formula  space group  system  theory  remark  result
w-Al0.67Sc0.33N:B with B at 8.33% of cation sites  -  (0001) thin film under 0% biaxial strain, one quasirandom Al28Sc16B4N48 supercell  r²SCAN+rVV10  -  N effective coordination number 3.1; mean interatomic distance from N to its bonded neighbors 1.843 Å
non-crystalline In–Ga–Zn oxide with [In]:[Ga]:[Zn] = 5:1:3  -  In atom (bonded to 6 O; 2.87 Å from the defect) at interstitial H (charge -1; as a hydroxyl; nearest metals Zn at 2.6 Å, In at 2.8 Å, In at 2.9 Å, In at 3.1 Å and In at 3.1 Å)  DFT (r2SCAN)  such values missed their lab check, which had only other elements; a learned potential made the glass; metals trap two of the electrons, and in HSE06 such forms are almost never as stable as charge +1; includes a lasting rearrangement of the glass  quadrupole coupling constant C_Q of ¹¹⁵In -190 MHz; electric field gradient asymmetry parameter 0.44
precursor complex for the gas-phase RhCl(PF3)2 + SiF2 → Rh(SiClF2)(PF3)2 insertion  -  multiplicity: singlet  ωB97X-D3(BJ)  -  Rh-Cl bond length (bond that breaks during the reaction) 2.33 Å; MBO of the Rh–Cl bond that breaks in the reaction 0.74; Rh-Si internuclear distance for the bond formed in going from reactants to products 2.16 Å; bond order (Mayer) of the Rh–Si bond formed on going from reactants to products 1.38; Si-Cl internuclear distance for the bond formed in going from reactants to products 4.49 Å; bond order (Mayer) of the Si–Cl bond formed on going from reactants to products 0.09
anatase TiO2  I41/amd  Fe on Ti's site, charge 0, spin 2, about D2d symmetry, nucleus: O with 1 Fe at 1.83 Å and 2 Ti at 2.01 Å, 1.83 Å from the atom with the most spin, mean of 2 alike  r²SCAN on HSE06 geometries  -  CQ(¹⁷O) -4.01 MHz; Voronoi spin population of the atom 0.045 electrons
polar Pca2₁ phase of HfO2 with 3.12 cat.% Ca and compensating vacancies on 1.56% of O sites  -  (111) film with εxx = εyy = 0% in the film plane, one Hf31CaO63 SQS supercell, homogeneous reversal via space group Pbcm, O atoms traversing the cation planes  r²SCAN+rVV10  not checked against measurements  polarization switching barrier 166.3 meV per formula unit; energy of the switched state relative to the initial state, with the dopant sites unchanged -0.1 meV per formula unit; switched charge density along c divided by two (Ps) 66.6 μC/cm2; OOP spontaneous polarization 38.8 μC/cm2
Ru2Si  Pnma, no. 62  free-standing (100) nanofilm (thickness 0.44 nm), 10 atomic layers, Ru termination top and bottom, bulk-truncated d12(Ru–Si) = 0.18 Å  PBEsol on rescaled r²SCAN geometries  this method missed its lab check on elements' work functions  work function Φ 4.60 eV
isolated system of one neutral neon atom and one neutral manganese atom  -  lowest-energy state found, zero impact parameter, as a function of c.m. collision energy  scalar-relativistic MP2  not checked against measurements  minimum internuclear distance at a collision energy of 1 eV 2.032 Å; minimum internuclear distance at a collision energy of 3 eV 1.667 Å; minimum internuclear distance at a collision energy of 10 eV 1.363 Å; minimum internuclear distance at a collision energy of 30 eV 1.105 Å; minimum internuclear distance at a collision energy of 100 eV 0.820 Å; minimum internuclear distance at a collision energy of 300 eV 0.587 Å
gas-phase dissociative electron attachment e⁻ + GeCpMe3 → GeMe3⁻ + Cp  -  -  B2GP-PLYP-D3(BJ)//ωB97X-D3(BJ)  not checked against measurements  thermochemical reaction threshold ΔE(0 K) 1.72 eV
Ca-substituted perovskite BaTiO3 (1 Ca on Ba sites per 8 formula units)  -  stress-free, space group Cm, pseudocubic axes a ≤ b ≤ c, single domain at 0 K and fixed strain  DFT (LDA)  the same calculation in r2SCAN+rVV10 missed its lab check; functionals give different space groups; seems to include a switch that may be irreversible; the cell is polar, so this may be a frozen ferroelectric's response  differential permittivity along b averaged over fields from −1 to +1 MV/cm 237; electric-field-induced polarisation at 1 MV/cm along the stiffer of +b and −b 12.04 μC/cm2; b-axis energy storage density (ESD) at 1 MV/cm in the stiffer sense 4.75 J/cm³; P(1 MV/cm) − P(0) along the softer sense of b 29.76 μC/cm2; energy storage density at 1 MV/cm along b, in the softer direction 5.34 J/cm³
hydrogenated amorphous silicon nitride (SiN:H) with 20% H (modelled as Si44N62H26)  -  reaction Si-H + CH3OH → Si-OCH3 + H2 of one molecule with one Si-H bond, at one 1.48 Å bond picked for a low transition state, with the attacked Si bonded to 1 H and 3 N, and the leaving H to 1 Si  r²SCAN on r²SCAN+rVV10 geometries  barely checked against measurements; the glass is a bond-switching model; probably about 0.2 eV too low, to judge by coupled cluster on molecules  reaction barrier measured from the free molecule and the empty glass 1.06 eV; reaction barrier measured from the molecule's most stable state beside the bond 1.54 eV
elementary step RuO(OH)* + H* → RuO* + H2O* on Ru(0001)  -  -  optB88-vdW//rev-vdW-DF2  this method puts whole depositions too far uphill  reaction energy for separately adsorbed reactants and products 0.79 eV
the reaction Ti(CH3)2Cp2* → Ti(cyclo[CCHCHCHCH])(CH3)2(Cp)* + H* on Si-terminated C54-TiSi2(111)  -  -  harmonic transition-state theory on r²SCAN+rVV10//rev-vdW-DF2  the same calculation in rev-vdW-DF2 missed its lab check on barriers  log10(k1/s⁻¹), forward step, T = 200 °C 0.9; log10(k1/s⁻¹), forward step, T = 300 °C 2.7; log10(k1/s⁻¹), forward step, T = 400 °C 3.9; log10 of the reverse rate coefficient in s⁻¹ per surface site at 300 °C, for unit coverages of the reacting species -0.4; log₁₀ of the surface reaction probability per collision from the gas phase at 300 °C -8.9
the reaction Ta(N(CH3)2)* → Ta* + N(CH3)2* on Al-terminated Al3Ta(110)  -  -  r²SCAN+rVV10//rev-vdW-DF2  the same calculation in rev-vdW-DF2 missed its lab check; no saddle was found on the path  energy of the highest point on the proposed path relative to the adsorbed reactant 0.75 eV
zinc-blende InAs  F-43m, no. 216  Pd interstitial defect  hybrid DFT (HSE06)  -  closest palladium–arsenic distance, charge state +1 2.54 Å; closest palladium–arsenic distance, charge state 0 2.57 Å
gas-phase reaction TeH(NHMe) → TeH2 + HN=CH2  -  -  PBE0-D3(BJ)  not checked against measurements  ΔH_rxn at 298 K 63.0 kJ mol⁻¹; reaction entropy at a temperature of 298 K and a pressure of 1 bar 146 J/(mol K)
amorphous Al2O3 with 7.2 OH/nm²  -  reaction O-H* + SiPh(OMe)3 → O-SiPh(OMe)2* + MeOH (SiPh(OMe)3 = trimethoxy(phenyl)silane), 10 Pa gas pressure, 2.22 nm² cell  transition-state theory on optB88-vdW//r²SCAN+rVV10  r2SCAN+rVV10 missed its lab check on sticking probabilities; a higher saddle may lie on the way; a lower path may exist; an unconfirmed saddle; one patch of a glass that a learned potential made; the saddle may be that of another motion; the slab has a lower form; with estimated vibrations  base-10 logarithm of the per-site net rate in s⁻¹ at 150 °C, assuming no competing reactions 4.3; base-10 logarithm of the per-site net rate in s⁻¹ at 250 °C, assuming no competing reactions 4.2; base-10 logarithm of the per-site net rate in s⁻¹ at 350 °C, assuming no competing reactions 4.2; base-10 logarithm of the per-site net rate in s⁻¹ at 450 °C, assuming no competing reactions 4.1
isolated system of one neutral manganese atom and one neutral molybdenum atom  -  lowest electronic state found, positive when Mo carries the partial positive charge  scalar-relativistic r²SCAN  -  dipole moment at R = 0.6 Å 3.00 D; dipole moment at R = 0.7 Å -0.41 D; dipole moment at R = 0.8 Å 0.02 D; dipole moment at R = 0.9 Å 0.15 D; dipole moment at R = 1 Å 0.23 D; dipole moment at R = 1.1 Å 0.39 D
ScHI2* → ScI2* + H* on Al/Sc-terminated Al3Sc(111)  -  -  rev-vdW-DF2  -  breaking Sc-H bond distance at the TS 2.76 Å; magnitude of the imaginary frequency at the transition state in the rigid-slab approximation 434 1/cm; transition-state net Bader charge of the adsorbate -0.70 e; ZPVE correction to the forward barrier height -0.03 eV
gas-phase ion-pair formation e⁻ + Mo(iPrCp) → Mo⁺ + iPrCp⁻ + e⁻  -  -  PBE0-D3(BJ)//ωB97X-D3(BJ)  not checked against measurements  thermochemical reaction threshold ΔE(0 K) 7.68 eV
H atom elimination from MoH(CO)3 upon gas-phase electron capture to leave the Mo(CO)3⁻ anion  -  -  B2GP-PLYP-D3(BJ)//ωB97X-D3(BJ)  not checked against measurements  thermochemical reaction threshold ΔE(0 K) 0.17 eV
interstitial H in amorphous In-Zn oxide (In:Zn = 1:1)  -  -  DD-PBE0  a learned potential made the glass; not checked against measurements; some of its traps are shallow in r2SCAN, and may ionise in a larger cell  SD over samples of the (+1/-1) charge-transition level between the most stable sites of each charge 0.23 eV
*CHNHCHC → *CCHNHC + *H over Ni(111)  -  -  rev-vdW-DF2  not checked against measurements  reaction energy for separately adsorbed reactants and products -0.32 eV
polar orthorhombic (Pca21) HfO2 with Nd on 6.25% of the cation sites and compensating vacancies on 1.56% of the O sites  -  (111) film at -2% biaxial strain, one quasi-random Hf30Nd2O63 cell  r²SCAN+rVV10  -  average AIM (Bader) charge of Nd 2.21 e; average AIM (Bader) charge of Hf 2.72 e; average AIM (Bader) charge of O -1.37 e
α-cristobalite SiO2(101) with 4.9 Q³ silanols/nm²  -  Si atom (in C4H11O2Si; bonded to 2 O and C, and to O of the surface) of the adsorbed product of the step O-Si(nPr)(OMe)2* + H2O → O-Si(nPr)(OH)(OMe)* + MeOH (earlier: Si(nPr)(OMe)3 binds at O-H and loses OMe as MeOH), θ = 0.61 nm⁻²  r²SCAN ΔSCF on r²SCAN+rVV10 geometries  its lab check passed, but had no case like this; the product may have lower forms  Si 2p3/2 BE (vs. E_vac of the adsorbate-free surface, one-point calibration to experiment) 107.78 eV; Si 2p3/2 binding energy shift relative to the substrate peak -0.86 eV; initial-state term of ΔEB(Si 2p3/2) relative to the substrate line -0.80 eV; Si 2p3/2 final-state shift vs. the substrate line -0.06 eV
one magnesium atom incorporated in delta-phase Ni2Si at the silicon lattice site 0.6 Å below the (100) surface terminated by nickel  -  indexed with b < a < c  rev-vdW-DF2  -  z(Mg) − z(top atoms of clean surface) -0.14 Å; distance of Mg from the ideal lattice position 0.54 Å; Mg–Ni nearest-neighbour distance 2.48 Å; AIM atomic charge q_Mg 1.39 e; maximum host-atom displacement 0.34 Å
zinc-blende AlAs  F-43m  O on As's site, in its lowest form at each charge  hybrid DFT (HSE06)  not checked against measurements  acceptor ionization energy (0/−) 1.42 eV; dε(0/-1)/dP, referenced to the VBM -20 meV/GPa; linear pressure coefficient of E_CBM − ε(0/-1) -1 meV/GPa
aqueous conversion of [Fe(C3H7NO2)(OH)(H2O)4]²⁺ (octahedral, sextet, ligand bound by 1 carboxyl O, protonated at amine N) to [Fe(C3H7NO2)(OH)(H2O)3]²⁺ (trigonal bipyramidal, sextet, ligand bound by 1 carboxyl O, protonated at amine N)  -  balanced by liquid water; ligand, in any protonation state: β-alaninate  r²SCAN-D4/SMD//B3LYP-D4 with no outer waters  not checked against measurements  standard ΔG at 25 °C 11.0 kJ mol⁻¹
B in place of one Ru atom 2.2 Å below the Ru/Si-terminated CsCl-type RuSi(110) surface  -  B relaxes off the site  BEEF-vdW on rescaled rev-vdW-DF2 geometries  the same calculation in rev-vdW-DF2 missed its lab check on pure metals  reaction energy of B-for-Ru substitution by BH3 gas, with 3/2 H2(g) and solid Ru as by-products 2.09 eV; E_seg (vs. equivalent site 4.2 Å deep, negative when this site is preferred) -0.97 eV
0.25 ML O(fcc)/Ir(111)-(2×2)  -  C atom (bonded to 3 H and C; one of 3 alike) of intact adsorbed AlEt3, θ = 0.98 nm⁻²  PBEsol ΔSCF on r²SCAN+rVV10 geometries  not checked against measurements; at best metastable, as a reacted form is lower  core-level C 1s binding-energy shift (relative to C bonded to 3 H and C in gaseous AlEt3, after adding the adsorbate-free surface's work function) -1.27 eV
the gas-phase dissociation HfCl4(AsH3) → HfCl3(AsH3) + Cl  -  -  B2GP-PLYP-D3(BJ)//ωB97X-D3(BJ)  not checked against measurements  bond dissociation energy D_0 5.18 eV
reaction Hf(N(CH3)2)4(NH)* → Hf(N(CH3)2)4* + NH* on Hf/N-terminated HfN(100)  -  -  harmonic transition-state theory on rev-vdW-DF2  this method missed its lab check on barriers; the program warned about an electronic state  log10(k1/s⁻¹), forward step, T = 200 °C -7.5; log10(k1/s⁻¹), forward step, T = 300 °C -3.9; log10(k1/s⁻¹), forward step, T = 400 °C -1.3; log10 of the reverse rate coefficient in s⁻¹ per surface site at 300 °C, for unit coverages of the reacting species 11.1
polar Pca2₁ phase of ZrO2 with 3.12 cat.% Ca and compensating vacancies on 1.56% of O sites  -  biaxially strained (+3%) (111) film, one Zr31CaO63 special quasi-random supercell, monodomain state, direction 1 the long axis and direction 3 the polar axis, with P measured from fluorite  r²SCAN+rVV10  not checked against measurements  elastic constant C44 63 GPa; elastic constant C55 33 GPa; elastic constant C66 70 GPa